DFT results

r²SCAN gives the (100) facet of cobalt aluminum boride (Co$_{10}$AlB$_3$) in Fm$\bar{3}$m a surface energy of 2.72 J/m^2.
r²SCAN predicts that the (111) facet of cesium rubidium yttrium bromide (Cs$_2$RbYBr$_6$) in Fm$\bar{3}$m (remark: perhaps lowered by a distortion) has a surface energy of 0.13 J/m^2.
GGA-PBEsol gives the (10-11) surface of hexagonal Pd2Ge in P-62m a surface energy of 1.49 J/m^2.
r²SCAN gives the (130) facet of strontium copper scandium telluride (SrCuScTe$_3$) in Cmcm a surface energy of 0.38 J/m^2.
r²SCAN gives the (310) facet of zirconium zinc silicide (Zr$_4$ZnSi) in P4/mcc a surface energy of 2.00 J/m^2.
r²SCAN gives the (107) facet of intermetallic Ni$_2$Pt$_3$ in I4/mmm a surface energy of 1.98 J/m^2.
r²SCAN predicts that the (211) surface of A15 V3Ge in Pm-3n has a surface energy of 2.23 J/m^2.
r²SCAN gives the (102) facet of niobium beryllium tin arsenide (NbBe$_8$Sn$_7$As$_{16}$) in I$\bar{4}$ a surface energy of 0.82 J/m^2.
r²SCAN gives the (0001) facet of intermetallic RuRh$_4$ in R$\bar{3}$m a surface energy of 2.17 J/m^2.
r²SCAN predicts that the (0001) facet of hcp platinum has a surface energy of 1.15 J/m^2. Measurements on Pt (Fm-3m) find a mean surface energy of 2.28 J/m² (polycrystal).
r²SCAN gives the (10$\bar{1}$4) facet of neodymium indium telluride (Nd$_2$InTe) in R$\bar{3}$m a surface energy of 0.65 J/m^2.
r²SCAN predicts that the (1$\bar{1}$0) facet of Sc$_4$CoZn$_3$Ag$_8$F$_{28}$ in P$\bar{1}$ has a surface energy of 0.60 J/m^2.
r²SCAN+rVV10 predicts that the (100) facet of SnBe$_2$GeP$_4$ in I$\bar{4}$ has a surface energy of 1.28 J/m^2.
r²SCAN+rVV10 predicts that the (001) facet of RuSn$_7$Ag$_{16}$Te$_8$S$_{16}$ in P1 (remark: may be polar) has a surface energy of 0.50 J/m^2.
r²SCAN gives the (02$\bar{2}$1) facet of hafnium nickel silicide (HfNi$_6$Si$_4$) in R$\bar{3}$m a surface energy of 1.92 J/m^2.
r²SCAN+U gives the (211) facet of denningite-type MnCuTe$_4$O$_{10}$ a surface energy of 0.56 J/m^2.
r²SCAN gives the (102) facet of intermetallic Ba$_3$IrAu in P2$_1$/m a surface energy of 0.35 J/m^2.
r²SCAN+rVV10 gives the (001) facet of potassium vanadium telluride (KV$_2$Te$_3$) in P2$_1$/m a surface energy of 0.49 J/m^2.
r²SCAN gives the (122) facet of 6-manganese tetraphosphide (spin-unpolarized) a surface energy of 1.18 J/m^2.
r²SCAN+rVV10 gives the (310) facet of tantalum germanide (Ta$_5$Ge$_3$) in I4/mcm a surface energy of 2.54 J/m^2.
r²SCAN gives the (01-14) surface of Ba3La2O6 in P-3m1 a surface energy of 0.61 J/m^2.
r²SCAN predicts that the (110) surface of Y15ScAu16 in Fm-3m has a surface energy of 1.08 J/m^2.
r²SCAN gives the (511) facet of intermetallic Ca$_4$MgCu in F$\bar{4}$3m a surface energy of 0.64 J/m^2.
r²SCAN+rVV10 gives the (11-21) surface of Zr6N in P-31m a surface energy of 2.03 J/m^2.